Calculations on Mo2GaC MAX phase (for T = 300 K) with r²SCAN yield a median phonon MFP for thermal transport of 12 nm, a median vg (heat carriers) of 2.5 km s⁻¹ and a median relaxation time τ of the heat carriers of 5.4 ps.
Calculations on rhombohedral Mg2ZnRuO6 (R3) (for T = 300 K) with r²SCAN yield a median phonon MFP for thermal transport of 20 nm, a median vg (heat carriers) of 3.4 km s⁻¹ and a median relaxation time τ of the heat carriers of 5.3 ps.
With r²SCAN, we obtain for orthorhombic BaMgSi (Pnma) (for T = 600 K) a median phonon MFP for thermal transport of 14 nm, a median vg (heat carriers) of 2.3 km s⁻¹ and a median relaxation time τ of the heat carriers of 5.3 ps.
With r²SCAN+rVV10, we obtain for tetragonal AgAlSe2 (silver aluminum selenide) (P4_2/m) (for T = 300 K) a median phonon MFP for thermal transport of 12 nm, a median vg (heat carriers) of 1.9 km s⁻¹ and a median relaxation time τ of the heat carriers of 5.1 ps.
Calculations on monoclinic Cu2CdGeSe3S (Cm) (for T = 300 K) with r²SCAN yield a median phonon MFP for thermal transport of 160 nm, a median vg (heat carriers) of 2.2 km s⁻¹ and a median relaxation time τ of the heat carriers of 66 ps.
With r²SCAN, we obtain for monoclinic CsVP2S7 (C2) (for T = 300 K) a median phonon MFP for thermal transport of 2.7 nm, a median vg (heat carriers) of 1.4 km s⁻¹ and a median relaxation time τ of the heat carriers of 1.8 ps.
With r²SCAN, we obtain for tetragonal Nb5Si3 (pentaniobium trisilicide) (I4/mcm) (for T = 600 K) a median phonon MFP for thermal transport of 83 nm, a median vg (heat carriers) of 3.9 km s⁻¹ and a median relaxation time τ of the heat carriers of 22 ps.
Calculations on tetragonal Zr2TiPd4Sb4 (I-42m) (for T = 600 K) with r²SCAN yield a median phonon MFP for thermal transport of 49 nm, a median vg (heat carriers) of 2.3 km s⁻¹ and a median relaxation time τ of the heat carriers of 17 ps.
Calculations on Hf2Si (I4/mcm) (at 300 K) with r²SCAN yield a median phonon MFP for thermal transport of 220 nm, a median vg (heat carriers) of 2.2 km s⁻¹ and a median relaxation time τ of the heat carriers of 110 ps.
Calculations on trigonal Mg2Ga2Se3S2 (P-3m1) (for T = 600 K) with r²SCAN+rVV10 yield a median phonon MFP for thermal transport of 25 nm, a median vg (heat carriers) of 2.3 km s⁻¹ and a median relaxation time τ of the heat carriers of 9.8 ps.
Calculations on cubic Ba2ZnRhO6 (Fm-3m) (for T = 600 K) with r²SCAN yield a median phonon MFP for thermal transport of 5.3 nm, a median vg (heat carriers) of 2.8 km s⁻¹ and a median relaxation time τ of the heat carriers of 2.1 ps.
With r²SCAN+rVV10, we obtain for orthorhombic Rb2Se3 (Cmc2_1) (for T = 300 K) a median phonon MFP for thermal transport of 11 nm, a median vg (heat carriers) of 1.4 km s⁻¹ and a median relaxation time τ of the heat carriers of 7.1 ps.
Calculations on orthorhombic Ba2Fe2O5 (dibarium ferrite) (Imma) (for T = 300 K) with r²SCAN+U yield a median phonon MFP for thermal transport of 8.2 nm, a median vg (heat carriers) of 2.8 km s⁻¹ and a median relaxation time τ of the heat carriers of 3.1 ps.
With r²SCAN, we obtain for trigonal InAlRuO6 (P-31c) (for T = 300 K) a median phonon MFP for thermal transport of 46 nm, a median vg (heat carriers) of 3.3 km s⁻¹ and a median relaxation time τ of the heat carriers of 13 ps.
With r²SCAN, we obtain for monoclinic CuSeO4 (copper selenate) (C2/c) (for T = 300 K) a median phonon MFP for thermal transport of 32 nm, a median vg (heat carriers) of 2.6 km s⁻¹ and a median relaxation time τ of the heat carriers of 11 ps.
With r²SCAN, we obtain for tetragonal Cu2MgSiS4 (I-42m) (for T = 300 K) a median phonon MFP for thermal transport of 110 nm, a median vg (heat carriers) of 2.9 km s⁻¹ and a median relaxation time τ of the heat carriers of 34 ps.
Calculations on tetragonal LaYZn2As2O2 (P4mm) (for T = 300 K) with r²SCAN yield a median phonon MFP for thermal transport of 17 nm, a median vg (heat carriers) of 2.3 km s⁻¹ and a median relaxation time τ of the heat carriers of 7.9 ps.
Calculations on cubic NiO (nickel oxide) (Fm-3m) (for T = 300 K) with r²SCAN+U yield a median phonon MFP for thermal transport of 160 nm, a median vg (heat carriers) of 3.7 km s⁻¹ and a median relaxation time τ of the heat carriers of 35 ps.
Calculations on trigonal SnGeTe3 (P-31m) (for T = 600 K) with r²SCAN+rVV10 yield a median phonon MFP for thermal transport of 14 nm, a median vg (heat carriers) of 1.5 km s⁻¹ and a median relaxation time τ of the heat carriers of 7.9 ps.
Calculations on La2NiTiO6 (P21/c) (at 600 K) with r²SCAN+U yield a median phonon MFP for thermal transport of 31 nm, a median vg (heat carriers) of 3.2 km s⁻¹ and a median relaxation time τ of the heat carriers of 6.5 ps.
With r²SCAN+rVV10, we obtain for Ba6PtS5 (C2/m) (at 300 K) a median phonon MFP for thermal transport of 74 nm, a median vg (heat carriers) of 1.8 km s⁻¹ and a median relaxation time τ of the heat carriers of 37 ps.
With r²SCAN, we obtain for BaCaGa4O8 (Imm2) (at 600 K) a median phonon MFP for thermal transport of 11 nm, a median vg (heat carriers) of 2.6 km s⁻¹ and a median relaxation time τ of the heat carriers of 3.9 ps.
With r²SCAN, we obtain for monoclinic ScVO4 (scandium vanadate) (P2/c) (for T = 300 K) a median phonon MFP for thermal transport of 2.6 nm, a median vg (heat carriers) of 3.7 km s⁻¹ and a median relaxation time τ of the heat carriers of 0.73 ps.
Calculations on YScIrO6 (P-31c) (at 300 K) with r²SCAN yield a median phonon MFP for thermal transport of 50 nm, a median vg (heat carriers) of 2.8 km s⁻¹ and a median relaxation time τ of the heat carriers of 15 ps.
With r²SCAN+rVV10, we obtain for Cd4Te3S (Pmn21) (at 300 K) a median phonon MFP for thermal transport of 130 nm, a median vg (heat carriers) of 1.5 km s⁻¹ and a median relaxation time τ of the heat carriers of 79 ps.
Calculations on tetragonal ZnIn2SnSb4 (I-42m) (for T = 300 K) with r²SCAN+rVV10 yield a median phonon MFP for thermal transport of 210 nm, a median vg (heat carriers) of 1.9 km s⁻¹ and a median relaxation time τ of the heat carriers of 100 ps.
With r²SCAN+rVV10, we obtain for monoclinic Sr2ZnSbP (P2_1/m) (for T = 300 K) a median phonon MFP for thermal transport of 19 nm, a median vg (heat carriers) of 1.9 km s⁻¹ and a median relaxation time τ of the heat carriers of 9.7 ps.
With r²SCAN, we obtain for tetragonal AgGaSiS4 (I-4) (for T = 600 K) a median phonon MFP for thermal transport of 30 nm, a median vg (heat carriers) of 2.2 km s⁻¹ and a median relaxation time τ of the heat carriers of 13 ps.
With r²SCAN+rVV10, we obtain for monoclinic Y2NBr2Cl (C2/m) (for T = 300 K) a median phonon MFP for thermal transport of 25 nm, a median vg (heat carriers) of 2.1 km s⁻¹ and a median relaxation time τ of the heat carriers of 12 ps.
With r²SCAN+U, we obtain for Cu2NiF5 (Cmcm) (at 300 K) a median phonon MFP for thermal transport of 9.8 nm, a median vg (heat carriers) of 2.0 km s⁻¹ and a median relaxation time τ of the heat carriers of 3.3 ps.
Calculations on cubic Ba2FeRuO6 (Fm-3m) (for T = 600 K) with r²SCAN+U yield a median phonon MFP for thermal transport of 6.3 nm, a median vg (heat carriers) of 3.1 km s⁻¹ and a median relaxation time τ of the heat carriers of 2.5 ps.
With r²SCAN+U, we obtain for triclinic MoO2Te (P-1) (for T = 600 K) a median phonon MFP for thermal transport of 6.1 nm, a median vg (heat carriers) of 2.6 km s⁻¹ and a median relaxation time τ of the heat carriers of 2.5 ps.